Q: What does r2SCAN, against HSE06's band edges give for calcium substituting for gallium (CaGa) in monoclinic ordered Ga0.125Al0.875N [Cm]?
A: The EA − EV is 1.43 eV, the min(ET − EV, EC − ET) for the deepest defect level is 1.43 eV, the defect-related photoluminescence (PL) peak energy is 3.09 eV and the classical capture barrier height in the configuration coordinate diagram is 3.39 eV.